Simulation summary

| crystal | case | functional | remark | apparent activation energy relative to the gas-phase reactant [eV] |
|---|---|---|---|---|
| Al(CH$_3$)$_2$Cl* → Al(CH$_3$)$_2$* + Cl* on Al/Ni-terminated NiAl(110) with 3.0 EtCp/nm² preadsorbed | slab cell with a surface area of 1.64 nm² | RPBE//rev-vdW-DF2 | getting through the layer probably has a higher barrier | 1.49 |
| dissociation of adsorbed (CH3)2NNH2 into adsorbed CH3N(CH2)NH2 and H on CO-precovered Mo(110) (10.7 CO per nm²) | simulation cell of 1.12 nm² in the surface plane | optB88-vdW//rev-vdW-DF2 | the same calculation in rev-vdW-DF2 missed its lab check on clean surfaces' barriers; the barrier may be too high, as the path starts above the reactants' lowest state; any barrier to entering the layer is left out; further bonds break past the saddle | 0.17 |
| surface reaction NH$_3$_ads → NH$_2$_ads + H_ads on Rh(211) with 5.6 × 10¹⁴ cm⁻² of preadsorbed Cl | slab cell with a surface area of 1.07 nm² | r2SCAN+rVV10//rev-vdW-DF2 | the same calculation in rev-vdW-DF2 missed its lab check on clean surfaces' barriers; the barrier may be too high, as the path starts above the reactants' lowest state; the layer rearranges into a higher form than its reference, and a lower one may exist; any barrier to entering the layer is left out; the slab's lower magnetic state isn't used | 0.08 |
| cleavage of SiH$_3$Cl* into SiH$_2$Cl* + H* on a CoSi$_2$(111) slab terminated by Si and pre-covered by 1.3 diisopropylacetamidinate per nm² | 1.49 nm² cell, iPr-amd: N,N'-diisopropylacetamidinate | r2SCAN+rVV10//rev-vdW-DF2 | the same calculation in rev-vdW-DF2 missed its lab check on clean surfaces' barriers; any barrier to entering the layer is left out; DFT didn't follow the whole path | -0.02 |
| the reaction SiH3Cl* → SiH2Cl* + H* on Si-terminated tetragonal WSi2(112) precovered with 8.0 Cl per nm² | 1.24 nm² cell | rev-vdW-DF2 | this method missed its lab check on clean surfaces' barriers; the layer has a lower arrangement that the search missed; the surface itself rearranges; the layer rearranges into a higher form than its reference, and a lower one may exist; may include a further rebuilding of the surface | 1.08 |
| Ti(CH$_3$)Cl$_3$* splitting into TiCl$_3$* and CH$_3$* on the (111) facet of C54-TiSi$_2$, Si-terminated, with 17.6 Ti per nm² preadsorbed | slab cell with a surface area of 1.36 nm² | r2SCAN+rVV10//rev-vdW-DF2 | the same calculation in rev-vdW-DF2 missed its lab check on clean surfaces' barriers | -4.92 |
| the reaction SiHF3* → SiHF2* + F* on Ir(100) | - | optB88-vdW//rev-vdW-DF2 | the same calculation in rev-vdW-DF2 missed its lab check; the path may rise further; it probably has a faster way to split; only an estimate, as no saddle converged; a reactant or product has no intact minimum; further bonds break past the saddle | 0.04 |
| surface reaction MoBr$_4$* → MoBr$_3$* + Br* over Si-terminated Mo$_3$Si(110) with a preadsorbed Br density of 7.4 per nm² | slab cell with a surface area of 1.35 nm² | RPBE//rev-vdW-DF2 | - | 4.95 |
| reaction Ru(cymene)(chd)* → Ru(cyclo[C(CH(CH2)(CH3))CHCHC(CH3)CHCH])(chd)* + H* on Ru(10-15) precovered with 5.9 O per nm² | 1.69 nm² cell, chd: 1,3-cyclohexadiene, cymene: p-cymene | r2SCAN+rVV10//rev-vdW-DF2 | the same calculation in rev-vdW-DF2 missed its lab check on clean surfaces' barriers; the layer rearranges into a higher form than its reference, and a lower one may exist; the search may have missed a lower arrangement of the layer | -3.19 |
| the reaction Cu(hfac)(cod)* → Cu(cyclo[CH2CH2CHCHCH2CHCHCH])(hfac)* + H* on Al-terminated θ-CuAl2(001) precovered with 1.6 hfac per nm² | 1.83 nm² cell, cod: 1,5-cyclooctadiene, hfac: hexafluoroacetylacetonate | r2SCAN+rVV10//rev-vdW-DF2 | the same calculation in rev-vdW-DF2 missed its lab check on clean surfaces' barriers; the barrier may be far too high, as the path may not begin at the reactant's lowest pose; the surface itself rearranges; the layer rearranges into a higher form than its reference, and a lower one may exist; the barrier may be too low, as DFT didn't follow the whole path | -0.80 |
| elementary step CoH(PF$_3$)$_4$* → CoH(PF$_3$)$_3$* + PF$_3$* on CoSi(100) (Co/Si termination) precovered with 2.6 N(CH$_3$)$_2$ per nm² | slab cell with a surface area of 1.56 nm² | rev-vdW-DF2 | this method missed its lab check on clean surfaces' barriers; only an estimate, as no saddle converged | 0.46 |
| AlI$_3$* dissociation to AlI$_2$* and I* on the Al/Ir-terminated IrAl(110) surface at a preadsorbed F coverage of 9.8 nm⁻² | slab cell with a surface area of 1.02 nm² | optB88-vdW//rev-vdW-DF2 | the same calculation in rev-vdW-DF2 missed its lab check on clean surfaces' barriers; the layer has a lower arrangement that the search missed; the barrier may be too high, as the path starts above the reactants' lowest state; the saddle has no imaginary mode on a rigid slab; the surface itself rearranges; the layer rearranges into a higher form than its reference, and a lower one may exist; the search may have missed a lower arrangement of the layer; may include a further rebuilding of the surface | -2.89 |
| the reaction Al(CH3)Cl2* → Al(CH3)Cl* + Cl* on Al/Co-terminated CoAl(110) precovered with 13.2 Al per nm² | 0.91 nm² cell | RPBE//rev-vdW-DF2 | the saddle has no imaginary mode on a rigid slab; a reactant or product has no intact minimum; further bonds break past the saddle | -0.81 |
| AlCl3* → AlCl2* + Cl* on the Al-terminated RuAl(100) surface with 11.2 CO/nm² preadsorbed | simulation cell of 1.07 nm² in the surface plane | rev-vdW-DF2 | this method missed its lab check on clean surfaces' barriers; the saddle has no imaginary mode on a rigid slab; the layer rearranges into a higher form than its reference, and a lower one may exist | 1.25 |
| the reaction TiCpCl3* → Ti(cyclo[CCHCHCHCH])Cl3* + H* on Al-terminated γ-TiAl(110) precovered with 17.5 Al per nm² | 1.37 nm² cell | optB88-vdW//rev-vdW-DF2 | the same calculation in rev-vdW-DF2 missed its lab check on clean surfaces' barriers; the barrier may be too low, as DFT didn't follow the whole path; the saddle is mainly another motion than the bond's breaking | -0.14 |